Simulation summary

According to r²SCAN ΔSCF, P replacing Ga (P$_\text{Ga}$) in monoclinic gallium oxide (charge +2, on the Ga site with 4 O at 1.84 to 1.87 Å, atom: Ga with 6 O at 1.90 to 2.42 Å, 3.6 Å from the defect) (remark: such values missed their lab check, which had only other elements) has a Ga 2p XPS chemical shift vs. the equivalent site in the defect-free crystal of 0.79 eV, a Ga 2p core-level shift with respect to the site-averaged pristine bulk value of 0.74 eV, an initial-state contribution to the Ga 2p core-level shift relative to the same site in the perfect crystal of 0.79 eV and a screening contribution to the Ga 2p binding-energy shift with respect to the corresponding site in the pristine crystal of 0.00 eV.

At the CCSD(T)//ωB97X-D3(BJ) level, the gas-phase ion-pair formation e⁻ + BF3(SMe2) → BF2(SMe2)⁺ + F⁻ + e⁻ (remark: not checked against measurements) shows a thermodynamic threshold (T = 0 K) of 9.11 eV.

According to DFT-r2SCAN, a Ga atom (bonded to 4 O; 3.60 Å from the defect) at interstitial H (charge -1; as H on metal; nearest metals Zn at 1.6 Å, Zn at 1.7 Å, In at 3.3 Å, Zn at 3.4 Å and Zn at 3.4 Å) in amorphous InGaZnO4 of low density (5.24 g/cm³) (remark: such values missed their lab check; a learned potential made the glass; usually not the lowest form at this charge) has a C_Q (e²qQ/h) of ⁷¹Ga of 20.3 MHz and an EFG asymmetry parameter η of 0.26.

At the PBE0-D3(BJ)//ωB97X-D3(BJ) level, CH$_2$SiH$_3$–CH$_2$SiH$_3$ bond cleavage in gas-phase (CH$_2$SiH$_3$)$_2$ (parent molecule: 1,4-disilabutane) (remark: not checked against measurements) shows a dissociation energy at 0 K of 3.46 eV.

According to RPBE ΔSCF on r²SCAN+rVV10 geometries, an F atom (bonded to Al and Ru of the surface; one of 2 alike) of reacted NF3 (split into N (on Al and Ru) and 3 × F (on Al and Ru)) on bare (110) face of RuAl (coverage 1.00 per nm²) (remark: not checked against measurements; other products may be lower) has a F 1s CLS vs. N-bonded F in gas-phase NF$_3$ (WF of the adsorbate-free surface added) of -6.00 eV.

According to DFT-r2SCAN, an O atom (neighbours Zn at 1.96 Å (which has 4 O), In at 2.13 Å (5 O), Zn at 2.18 Å (5 O), In at 2.20 Å (5 O); 2.79 Å from the defect) at an O vacancy (charge +1; the missing O was bonded to 3 In and 2 Zn; nearest metals Zn at 1.8 Å, In at 2.2 Å, In at 2.4 Å, Zn at 2.5 Å and In at 2.7 Å) in amorphous In-Zn oxide (In:Zn = 1:2) (remark: a learned potential made the glass; it may ionize in a larger cell; this form is never the stable one in HSE06) has a s-projected atomic spin population (PAW sphere) of 0.005 electrons and a l = 1 projected spin population in the atom's PAW augmentation sphere of 0.033 electrons.

According to PBEsol ΔSCF on r²SCAN+rVV10 geometries, a C atom (bonded to 3 H and O) of intact adsorbed MeOH on HfO$_2$($\bar{1}$11) (monoclinic, fluorinated, F coverage 18.3 nm⁻²) (coverage 0.76 per nm²) (remark: not checked against measurements; the surface is metastable, as it has a lower form; a bond of the surface opens) has a C 1s XPS chemical shift from C bound to 3 H and one O in gaseous methanol of 0.37 eV.

According to rev-vdW-DF2, the step Al(CH$_3$)(ad) + H(ad) → CH$_4$(ad) + Al(ad) on the Mo (111) facet (remark: this method puts whole depositions too far uphill) has a reaction energy at infinite separation of the adsorbed species of 0.15 eV.

At the transition-state theory on optB88-vdW//r²SCAN+rVV10 level, the reaction MoCl5 → MoCl4* + Cl* at a full inhibitor layer of 3-hexyne (bound by hexyne → C6H9* + ½ H2; 3.2 per nm²), less one molecule per cell, on clean Ru(0001) surface (1.57 nm² cell, gas at 10 Pa) (remark: not checked against measurements; an unconfirmed saddle; with estimated vibrations) shows an Arrhenius activation energy for reaction from the adsorbed state (400 °C) of 0.63 eV, a log10 of the rate constant from the adsorbed state in s⁻¹ at 400 °C of 8.5 and a log10 of the reactive sticking coefficient at 400 °C of 0.0.

At the PBE0-D3(BJ) level, the gas-phase reaction B(OSiMe3)3 → B(OSiMe3)2 + OSiMe3 shows a R(B-O_LG) in the reactant, LG = leaving group of 1.364 Å, a total Wiberg-Mayer bond order to the leaving ligand of 1.07, a compliance-based force constant of the bond that breaks of 586 N/m, a Q$_{Bader}$(L), L = leaving ligand, reactant geometry of -0.80 e and a D$_e$ to unrelaxed fragments of 627 kJ mol⁻¹.

According to scalar-relativistic MP2, an isolated pair of neutral P and Fe atoms (lowest electronic state found, spin-unrestricted) (remark: unlike r2SCAN's) has a N↑ − N↓ at 0.5 Å separation of 1, a N↑ − N↓ at 1.2 Å separation of 1, a N↑ − N↓ at 1.5 Å separation of 5, a N↑ − N↓ at 1.6 Å separation of 5 and a N↑ − N↓ at 1.8 Å separation of 1.

According to LAK on r²SCAN geometries, an In atom (bonded to 5 O at 2.09 to 2.23 Å) in amorphous oxide with a metal composition of In:Ga:Zn = 3:2:1 (defect-free, quenched sample 1) (remark: such values missed their lab check, which had only other elements; a learned potential made the glass) has a ¹¹⁵In quadrupolar coupling constant C_Q of 281 MHz.

According to ωB97X-D3(BJ), gaseous Co(CO) (name: carbonylcobalt) has a cobalt–carbon distance of 1.704 Å.

According to r²SCAN molecular dynamics, one impact of a neutral 6.8 eV Xe atom on clean Pt(111) surface (incident at 45° from the normal, on a line that passes 1.30 Å from Pt at the top and 0.93 Å from Pt at the top, slab at 0 K) (remark: one trajectory, not a mean) has a largest depth attained by Xe along the inward normal from the uppermost host atom (negative above it) of -1.81 Å, a smallest projectile–Pt internuclear distance during the collision of 2.20 Å and a largest recoil energy imparted to any one platinum atom of the target of 1.48 eV.

At the PW6B95-D3(BJ)//ωB97X-D3(BJ) level, an intermediate formed when MoO$_2$F$_2$ undergoes gas-phase ligand exchange with Al(CH$_3$)$_2$Cl to yield MoO$_2$ClF and Al(CH$_3$)$_2$F (singlet, with both the old and the new bonds) (remark: not checked against measurements) shows an enthalpy minus the summed enthalpies of the isolated reactants, all at 298 K of -100.3 kJ mol⁻¹.

At the DFT-r2SCAN level, an In atom (bonded to 6 O; to 5 O without the defect; 2.87 Å from the defect) at an O vacancy holding two H (charge +2; as one H on metal and a hydroxyl; the missing O was bonded to 4 In; nearest metals In at 2.0 Å, In at 2.1 Å, In at 2.4 Å, In at 2.6 Å and In at 3.5 Å) in amorphous indium-zinc oxide (1:1 In:Zn) (remark: not checked against measurements; a learned potential made the glass; without the cell's charged background, about 0.2 eV higher per unit of positive charge; with the core hole its sign may differ) shows a ΔE$_B$(In 1s, initial state) with respect to the pristine-film In average of 0.43 eV and a defect-induced initial-state shift in the In 1s binding energy of the same atom of 0.18 eV.

According to r²SCAN ΔSCF on HSE06 geometries, a Si atom (bonded to 2 O at 1.62 to 1.65 Å and 2 Ge at 2.32 to 2.37 Å; 0.9 Å into the Si0.25Ge0.75 from the interface) in a stack of relaxed Si$_{0.25}$Ge$_{0.75}$(001) capped with SiO$_2$ (remark: atoms' shifts narrowly missed their lab check; one small model of the interface; the alloy is an ordered stand-in; the frozen core made Si's shifts 12% too large in test molecules) has a core-level shift (CLS) of Si 2p from its mean binding energy at interior sites of the Si$_{0.25}$Ge$_{0.75}$ of 1.51 eV.

At the RPBE on rescaled r²SCAN geometries level, an isolated [110] wire in vacuum, 0.55 nm in diameter, of Al$_3$Sc (scandium trialuminide) (Pm$\bar{3}$m, #221) (8 atoms per repeat, as Al6Sc2) shows an electronic density of states at the Fermi energy, N(E$_F$) of 1.04 states/(eV atom).

At the optB88-vdW//rev-vdW-DF2 level, TiCpNCl3 adsorbed on N/Ti-terminated TiN(100) (remark: the same calculation in rev-vdW-DF2 missed its lab check) shows a formation energy relative to Ti(s), CH$_4$(g), HCl(g), NH$_3$(g) and H$_2$(g) of -1.98 eV.

At the ωB97M-V//ωB97X-D3(BJ) level, the gas-phase dissociation Si(OMe)3(OiPr)⁺ → Si(OMe)2(OiPr)⁺ + OCH3 (remark: not checked against measurements) shows a dissociation energy at 0 K of 1.85 eV.

At the DFT-PBEsol level, orthorhombic antipolar ZrO$_2$ (space group No. 61, Pbca) containing yttrium on 6.25% of its cation sites and charge-balancing oxygen vacancies on 1.56% of its O sites (clamped to the polar phase's (111) plane at -2% biaxial strain, in its own lowest orientation, one quasi-random Zr30Y2O63 cell) (remark: not checked against measurements) shows a film energy relative to the polar orthorhombic phase (Pca2_1) film of -7.3 meV per formula unit.

At the LAK on r²SCAN geometries level, an O atom (bonded to 3 Ga at 1.80 to 1.98 Å) in amorphous indium-gallium oxide (1:5 In:Ga) (defect-free, quenched sample 1) (remark: such values missed their lab check; a learned potential made the glass) shows a C_Q(¹⁷O) of 5.02 MHz.

At the PBEsol on r²SCAN geometries level, Pt replacing C (Pt$_\text{C}$) in TiC (titanium carbide) (Fm$\bar{3}$m, #225) (remark: not checked against measurements) shows a solution energy of Pt relative to bulk Pt and diamond of 4.89 eV.

According to scalar-relativistic r²SCAN, the isolated neutral Nb–In diatomic system (lowest electronic state found, the interaction energy over the bare nuclei's repulsion) (remark: not checked against measurements) has a V(r)/[Z₁Z₂e²/(4πε₀r)] at a separation of 0.8 Å of 0.0161, a V(r)/[Z₁Z₂e²/(4πε₀r)] at a separation of 0.9 Å of 0.0111, a V(r)/[Z₁Z₂e²/(4πε₀r)] at a separation of 1 Å of 0.00783, a V(r)/[Z₁Z₂e²/(4πε₀r)] at a separation of 1.1 Å of 0.00566, a V(r)/[Z₁Z₂e²/(4πε₀r)] at a separation of 1.2 Å of 0.00414 and a V(r)/[Z₁Z₂e²/(4πε₀r)] at a separation of 1.3 Å of 0.00303.